[r²SCAN+rVV10] 6-atom Ru cluster on TiN(111), with a full layer of O in the places of the next N, and H on one O in three, lowest form found, unreacted with the surface (remark: this method missed its lab check; a larger cell may hold a lower, longer shape; rests on an intact structure that is metastable against reacting with the surface; an idealized termination): Eb/n relative to isolated adatoms (positive = attractive) = 2.09 eV, reaction energy for cluster(N) → cluster(N−1) + isolated adatom, all adsorbed = 3.36 eV, excess energy per atom relative to the bulk metal = 2.87 eV, cohesive energy per atom of the adsorbed cluster, including its bonding to the surface, vs. free atoms (positive = bound) = 3.80 eV, energy to split into supported clusters of 4 and 2 atoms = 4.67 eV, energy to split into supported clusters of 3 and 3 atoms = 4.23 eV
[r²SCAN+rVV10] Sn 4-mer on clean Si(100) reconstructed p(2×2) with buckled dimers, lowest form found, unreacted with the surface (remark: this method missed its lab check; may include a change of the surface itself; the flat form isn't level): Eb/n relative to isolated adatoms (positive = attractive) = 0.29 eV, reaction energy for cluster(N) → cluster(N−1) + isolated adatom, all adsorbed = 0.09 eV
[DFT (PBEsol)] a 2-atom Ru cluster on α-cristobalite SiO2(101) with 4.9 NH2 per nm², lowest form found, unreacted with the surface (remark: the same calculation in r2SCAN+rVV10 missed its lab check; may include a change of the surface itself; an atom lies within the surface; the surface is metastable, as it has a lower form): Eb/n relative to isolated adatoms (positive = attractive) = 0.38 eV, reaction energy for cluster(N) → cluster(N−1) + isolated adatom, all adsorbed = 0.76 eV
[r²SCAN+rVV10] adsorbed gold cluster of 4 atoms on clean TaC(100), lowest form found, unreacted with the surface (remark: this method missed its lab check; a larger cell may hold a lower, longer shape): Eb/n relative to isolated adatoms (positive = attractive) = 0.30 eV, reaction energy for cluster(N) → cluster(N−1) + isolated adatom, all adsorbed = 0.65 eV, excess energy per atom relative to the bulk metal = 0.61 eV, cohesive energy per atom of the adsorbed cluster, including its bonding to the surface, vs. free atoms (positive = bound) = 3.21 eV, energy to split into supported clusters of 2 and 2 atoms = 0.78 eV
[DFT (PBEsol)] Nb_3 cluster on monolayer WSe2, lowest form found, unreacted with the surface (remark: the same calculation in r2SCAN+rVV10 missed its lab check; a cluster changed between flat and heaped in this method): Eb/n relative to isolated adatoms (positive = attractive) = 2.18 eV, reaction energy for cluster(N) → cluster(N−1) + isolated adatom, all adsorbed = 3.89 eV, excess energy per atom relative to the bulk metal = 3.27 eV
[r²SCAN+rVV10] a 2-atom Co cluster on bare cubic TaN(100), distorted, lowest form found, unreacted with the surface (remark: this method missed its lab check; the slab's magnetism may be an artefact; a soft, vacancy-free slab, unlike the real crystal): Eb/n relative to isolated adatoms (positive = attractive) = 0.48 eV, reaction energy for cluster(N) → cluster(N−1) + isolated adatom, all adsorbed = 0.96 eV, cohesive energy per atom of the adsorbed cluster, including its bonding to the surface, vs. free atoms (positive = bound) = 3.35 eV
[r²SCAN+rVV10] Cu_4/β-Si3N4(0001) (bare surface), lowest form found, unreacted with the surface (remark: this method missed its lab check; the surface is metastable, as it has a lower form): Eb/n relative to isolated adatoms (positive = attractive) = 0.18 eV, reaction energy for cluster(N) → cluster(N−1) + isolated adatom, all adsorbed = 0.44 eV, excess energy per atom relative to the bulk metal = 0.28 eV, cohesive energy per atom of the adsorbed cluster, including its bonding to the surface, vs. free atoms (positive = bound) = 3.85 eV, energy to split into supported clusters of 2 and 2 atoms = 0.56 eV
[DFT (PBEsol)] clean α-Al2O3(0001) surface with an adsorbed Ni_4 cluster, lowest form found, unreacted with the surface (remark: the same calculation in r2SCAN+rVV10 missed its lab check; the flat form isn't level): Eb/n relative to isolated adatoms (positive = attractive) = 1.57 eV, reaction energy for cluster(N) → cluster(N−1) + isolated adatom, all adsorbed = 2.36 eV, excess energy per atom relative to the bulk metal = 1.91 eV, cohesive energy per atom of the adsorbed cluster, including its bonding to the surface, vs. free atoms (positive = bound) = 3.55 eV, energy to split into supported clusters of 2 and 2 atoms = 2.08 eV